First-principles data

formula; symmetry; functional; remark; result
VMoN2; P63/mmc, no. 194; r2SCAN; With all its spins parallel, the crystal lies 107 meV per spin above this order in r2SCAN, which is far less than in the model. So its spins don't follow the model, and none of these values can be relied on; mean V spin magnetic moment including the spin polarization it induces 1.45 μ_B
Ni2GaSi; P4/mmm, no. 123; r2SCAN; -; "silicon 3p occupation number per atom 2.9; barycentre of the filled part of the Si 3p band referenced to the Fermi energy -5.91 eV"